Computed values

Within r2SCAN meta-GGA, the point defect Se_{C} in 3C-SiC (F-43m) is found to have a nearest-neighbor Se-Si distance (charge state +2) of 2.22 Å and an off-center distance of the Se dopant, charge state +2 of 0.00 Å.
Within DD-RSH-CAM, the point defect Se_{N} in β-Si3N4 (at the 2c position, 3 × Si at ⟨d⟩ = 1.73 Å) is found to have a nearest-neighbor Se-Si distance (charge state -1) of 2.14 Å and an off-center distance of the Se dopant, charge state -1 of 0.29 Å.